DFT results

| Formula | Case | Theory | Remark | Result |
|---|---|---|---|---|
| otherwise hydrogen-terminated Ge(110) surface | band of the antisymmetric Ge-H stretch of GeH3 bonded to Ge (2 modes per cell) at the reacting site after the step GeH4(g) → GeH3* + H* (at two bonded surface atoms (bare Ge and bare Ge)), 1.4 nm² surface cell | r2SCAN+rVV10 | the product may have lower forms | ω_harm (lowest mode of the band) 2130 cm⁻¹; maximum harmonic wavenumber among the band's modes 2159 cm⁻¹ |
| in-plane Cl_S + V_S pair in a suspended 2H-WS2 monolayer | - | dielectric-dependent range-separated hybrid r2SCAN | - | most stable charge state for E_F at midgap 0.00 e; upper limit of the stable charge-state range 1 e; most negative stable charge state -1 e |
| In-Ga-Zn oxide (amorphous, 4:1:1 metal atomic ratio) | O atom (bonded to 4 In; 2.92 Å from the defect) at an O vacancy holding one H (charge -1; as H on metal; the missing O was bonded to 1 In and 2 Ga; nearest metals Zn at 1.7 Å, In at 1.8 Å, In at 2.3 Å, In at 2.4 Å and Ga at 3.5 Å) | LAK on r2SCAN geometries | such values missed their lab check; a learned potential made the glass; metals trap two of the electrons, and in HSE06 such forms are almost never as stable as charge +1 | oxygen-17 quadrupolar coupling C_Q 1.92 MHz |
| polar orthorhombic (Pca21) ZrO2 with Y on 6.25% of the cation sites and F on 3.12% of the anion sites | no applied stress, one quasirandom Zr30Y2O62F2 supercell, single-domain homogeneous reversal by way of the T phase (P4_2/nmc) | r2SCAN+rVV10 | not checked against measurements | polarization switching barrier 43.2 meV per formula unit; E_reversed − E_initial (dopants fixed in place) 11.0 meV per formula unit; half the switched polarization along c 49.7 μC/cm² |